Calculated properties

r2SCAN with half a core hole run on amorphous In-Ga-Zn oxide (In:Ga:Zn = 1:3:6), O atom (of a hydroxyl; neighbours Zn at 1.99 Å (which has 4 O), Zn at 2.01 Å (4 O), Zn at 2.04 Å (4 O); H at 0.971 Å; 0.97 Å from the defect) at interstitial H (charge +1; as a hydroxyl; nearest metals Zn at 2.5 Å, Zn at 2.5 Å, Zn at 2.6 Å, Ga at 3.1 Å and In at 3.6 Å) (remark: such values missed their lab check; a learned potential made the glass; includes a lasting rearrangement of the glass) finished: shift of the onset of the O K-edge absorption (relative to the same atom without the defect) = 2.15 eV, shift of the centroid of the O K-edge absorption (relative to the same atom without the defect) = 1.18 eV
CCSD(T)//ωB97X-D3(BJ) run on gas-phase dissociative electron attachment e⁻ + MgCpCl → MgCl + Cp⁻ (remark: not checked against measurements) finished: thermochemical threshold energy at 0 K = 1.85 eV
r2SCAN ΔSCF on r2SCAN+rVV10 geometries run on (10-10) surface of AlN with one OH group bound to each outermost aluminum atom and one hydrogen atom to each outermost nitrogen atom, Cl atom (bonded to Si; accepting an H bond from N; one of 2 alike) of intact adsorbed SiH2Cl2, θ = 1.08 nm⁻² (remark: its lab check passed, but had no case like this; the surface is metastable, as it has a lower form) finished: core-level Cl 2p3/2 binding energy (from the vacuum level of the adsorbate-free surface, calibrated to one measured line) = 203.15 eV
transition-state theory with Eckart tunneling on PW6B95-D3(BJ)//ωB97X-D3(BJ) run on gas-phase reaction Si(OCH3)3(CH2CH2CH3) + Si(OH)(OSiH3)3 → Si(OH)(OCH3)2(CH2CH2CH3) + Si(OCH3)(OSiH3)3, second reactant: a molecular model of a lone silanol; surface modeled: silica (remark: not checked against measurements; one step's saddle wasn't found in DFT) finished: log10 of the rate constant in cm³ molecule⁻¹ s⁻¹ (100 °C, high-pressure limit) = -27.0, log10 of the rate constant in cm³ molecule⁻¹ s⁻¹ (200 °C, high-pressure limit) = -25.3, log10 of the rate constant in cm³ molecule⁻¹ s⁻¹ (300 °C, high-pressure limit) = -24.2, log10 of the rate constant in cm³ molecule⁻¹ s⁻¹ (400 °C, high-pressure limit) = -23.3
HSE06 run on a regular Si-Si bond with added O near the interface of SiO2 on relaxed Si0.25Ge0.75(001), 0.7 Å into the Si0.25Ge0.75 from interface 2 (remark: one site in one model; its rebonding leaves an atom further out short of a bond) finished: net spin moment (charge state -1) = 1 μB, length of the O atom's shortest bond, to Si (charge state -1) = 1.644 Å, intrinsic atomic orbital (IAO) charge of the O atom (charge state -1) = -0.90 e, largest Hirshfeld spin of one atom, on Si (charge state -1) = 0.52 μB
PBEsol ΔSCF on r2SCAN+rVV10 geometries run on amorphous HfO2 surface at a coverage of 6.7 F atoms per nm², Cl atom (bonded to B, and to Hf of the surface; Cl-B 1.87 Å, Cl-surface Hf 3.00 Å) of intact adsorbed BCl3, θ = 0.84 nm⁻² (remark: its lab check passed, but had no case like this; one small patch, and a learned potential made the glass; the surface is metastable, as it has a lower form) finished: core-level Cl 2p3/2 binding energy (from the vacuum level of the adsorbate-free surface, calibrated to one measured line) = 204.81 eV
r2SCAN run on near-interface C dangling bond backed by three Si, SiO2 on the polar faces of 4H-SiC, model 3, 0.8 Å into the 4H-SiC from interface 2, the C face, (000-1), of 4H-SiC against SiO2, total charge +1, reaction: C-H + H in a bond of the channel → bare C + H2 (remark: one path at one site in one model; the bonds that change differ from those named; more than one step, with one saddle converged; a lower spin state wasn't relaxed; the same calculation in HSE06 missed its lab check) finished: energy of the transition state relative to the neutral dangling bond alone, H2 in the gas and a hole at the valence edge of 4H-SiC = 0.86 eV
PW6B95-D3(BJ)//ωB97X-D3(BJ) run on intermediate of the gas-phase ligand exchange Ru(CH2CHCH2)2(cod) + BH3 → RuH(CH2CHCH2)(cod) + BH2CH2CHCH2, singlet, with both the old and the new bonds; cod: 1,5-cyclooctadiene (remark: not checked against measurements) finished: enthalpy at 298 K relative to the separated reactants = -86.1 kJ/mol
r2SCAN ΔSCF on r2SCAN+rVV10 geometries run on Si0.5Ge0.5(100) passivated with OH on the Si end and H on the Ge end of every dimer, switching sides from one dimer to the next in the row, Si atom (in SiH3; bonded to 3 H, and to Si of the surface) of reacted Si2H6 (split into SiH3 (on Si) and H4OSi (with OH from the slab, with no bond to the surface)), θ = 0.82 nm⁻² (remark: not checked against measurements; one random arrangement of the alloy; other products may be lower) finished: core-level Si 2p3/2 binding-energy shift (relative to Si bonded to 3 H and Si in gaseous Si2H6) = -2.10 eV, initial-state part of the Si 2p3/2 shift (relative to Si bonded to 3 H and Si in gaseous Si2H6) = -0.10 eV, final-state (screening) part of the Si 2p3/2 shift (relative to Si bonded to 3 H and Si in gaseous Si2H6) = -2.00 eV
r2SCAN run on CuZn in Pm-3m, under uniaxial tension along [111], all other stress components relaxed finished: distance between the Cu-Zn neighbours that the load stretches most (at 0% tensile strain) = 2.528 Å, distance between the Cu-Zn neighbours that the load stretches most (at 1% tensile strain) = 2.553 Å, distance between the Cu-Zn neighbours that the load stretches most (at 2.5% tensile strain) = 2.591 Å
r2SCAN on r2SCAN+rVV10 geometries run on clean silicon (111) surface with its 2×2 adatom–rest-atom reconstruction, C atom (bonded to H and 2 C; C-C 1.36 to 1.49 Å) of intact adsorbed aniline, θ = 0.65 nm⁻² (remark: the real surface's full reconstruction is left out) finished: Bader charge of C (ground state) = 0.11 e, Bader charge of C (with the core hole, counting its charge) = -1.23 e, adsorbate's gain of Bader electrons with the core hole (which overstates the charge transfer) = 0.38
RPBE run on ZrSi2 in Cmcm, C49 structure, axes c < a < b, in tension along [001], other stresses relaxed (remark: past the first instability in r2SCAN) finished: true tensile stress (at 23.1% tensile strain) = 24.5 GPa, true tensile stress (at 23.8% tensile strain) = 24.5 GPa, true tensile stress (at 24.4% tensile strain) = 24.1 GPa, true tensile stress (at 25% tensile strain) = 3.19 GPa
PBEsol run on diffusion of the interstitial F along the (211) twin boundary in C11b MoSi2 (remark: not checked against measurements; some host atoms leave their sites in the lowest form) finished: segregation energy from the same defect in bulk MoSi2 (negative if bound) = -2.96 eV
ωB97X-D3(BJ) run on gaseous RhH(Me-amd)(GeH3)(CO)2, Me-amd: N,N'-dimethylacetamidinate finished: dipole moment = 3.55 D
PBEsol on HSE06+D3(BJ) geometries run on a-HfO2 on monolayer WS2, S vacancy (charge 0; 1.5 Å into the monolayer WS2 from the interface; nearest its centre are W at 2.4 Å, W at 2.4 Å and W at 2.4 Å) in a stack (remark: atoms' shifts narrowly missed their lab check; one small model of the interface) finished: initial-state W 4f binding-energy shift caused by the defect (mean over 3 atoms 2.4 Å from the defect's centre) = 0.01 eV, initial-state S 2p binding-energy shift caused by the defect (one atom 3.0 Å from the defect's centre) = 0.01 eV, initial-state S 2p binding-energy shift caused by the defect (mean over 5 atoms 3.1 Å from the defect's centre) = 0.02 eV, initial-state S 2p binding-energy shift caused by the defect (one atom 3.2 Å from the defect's centre) = -0.11 eV, initial-state O 1s binding-energy shift caused by the defect (one atom 3.3 Å from the defect's centre) = -0.03 eV, initial-state O 1s binding-energy shift caused by the defect (one atom 3.7 Å from the defect's centre) = -0.01 eV
optB88-vdW//rev-vdW-DF2 run on breakdown of CH2CH(CH)O already adsorbed on platinum (111) into CH2CHO* and CH* (remark: the same calculation in rev-vdW-DF2 missed its lab check) finished: activation barrier from the adsorbed reactant = 0.59 eV
PBEsol run on diffusion of the Ru vacancy along the coincidence interface of RuAl(110) with O-terminated α-quartz SiO2(0001), matched at 10:6 surface cells, rotated by 0°, SiO2 strained by 1.1% and -1% (remark: the same calculation in r2SCAN missed its lab check; an idealized interface; not relaxed in its magnetic state; may depend on the cell's width; the interface was relaxed in a higher electronic state) finished: migration barrier (along [1-10]) = 2.80 eV, migration barrier in the easiest direction minus the bulk's = 0.61 eV, migration barrier in the easiest direction minus the bulk's, plus the segregation energy = -2.02 eV
r2SCAN with HSE06 band edges run on Al7BN8 in Cm, Au in an interstitial position, alloy with an ordered atomic arrangement (remark: a lower state may be missing; the carriers may be the host's own; a charge may not be stable) finished: lowest stable charge = -3 e
LDA run on polar orthorhombic (Pca21) Hf0.5Zr0.5O2 with N on 3.12% of the anion sites and compensating vacancies on 1.56% of the O sites, (111) film at 0% biaxial strain, one quasi-random Hf16Zr16O61N2 cell, uniform polarization reversal through the tetragonal structure (remark: not checked against measurements) finished: switching barrier = 43.7 meV per formula unit, energy of the reversed state relative to the start, with the dopants left in place = 12.3 meV per formula unit, spontaneous polarization (half the charge switched along c) = 51.9 μC/cm²
r2SCAN run on amorphous gallium zinc oxide with an atomic Ga:Zn ratio of 1:5, O atom (bonded to 1 Ga and 2 Zn; 3.53 Å from the defect) at an O vacancy with one H 2.5 Å away (charge -1; as H on metal; the missing O was bonded to 1 Ga and 3 Zn; the metals nearest to the vacant site are Ga at 1.6 Å, Zn at 1.6 Å, Zn at 1.7 Å, Zn at 2.5 Å and Ga at 3.2 Å) (remark: such values missed their lab check; a learned potential made the glass; metals trap two of the electrons, and in HSE06 such forms are almost never as stable as charge +1) finished: quadrupole coupling C_Q of ¹⁷O = 3.69 MHz, field-gradient asymmetry η = 0.38
HISS run on ZrSiO4 (zirconium orthosilicate) in I4_1/amd, F on the O site, net magnetization 1 μB (q = 0), 0 μB (q = -1), metastable geometry for q = 0 (remark: one charge is never the lowest (negative U); such values missed their lab check) finished: emission width at 0 K (hole capture at charge -1) = 0.80 eV
RPBE on rescaled r2SCAN geometries run on Al3Ni2 in P-3m1, freestanding 1-nm-thick (11-20)-oriented thin film, conduction along [0001] at 300 K, 5 atomic planes thick (remark: not checked against measurements) finished: ballistic conductance per width (Fermi level shifted by -0.2 eV) = 8.46 G₀/nm, ballistic conductance per width (Fermi level shifted by -0.1 eV) = 7.85 G₀/nm, ballistic conductance per width (Fermi level shifted by +0.1 eV) = 6.17 G₀/nm, ballistic conductance per width (Fermi level shifted by +0.2 eV) = 6.48 G₀/nm
transition-state theory on RPBE with r2SCAN+rVV10's prefactor run on single aluminum adatom at an A-type step, with its square microfacet, on Au(111) (remark: the same calculation in r2SCAN+rVV10 missed its lab check on barriers; a lower site may have been missed; the adatom is metastable, as it's lower once it enters or rearranges the surface; only a scale, as the barrier is under 3 kT) finished: rate per path of descending the step by a hop (250 °C) = 2.7e+11 s⁻¹, rate per path of descending the step by a hop (400 °C) = 4.7e+11 s⁻¹
r2SCAN run on NbN (niobium mononitride) in Fm-3m, pure shear stress on the (111) plane in the [-1-12] direction (remark: in r2SCAN the structure is unstable, or nearly so, even before it's strained) finished: strain normal to the plane (at 21% shear strain) = 8.9 %, strain normal to the plane (at 24.5% shear strain) = 10.4 %, strain normal to the plane (at 28% shear strain) = 11.7 %, strain normal to the plane (at 29.9% shear strain) = 12.3 %, strain normal to the plane (at 31.5% shear strain) = 12.7 %, strain normal to the plane (at 33.2% shear strain) = 13.1 %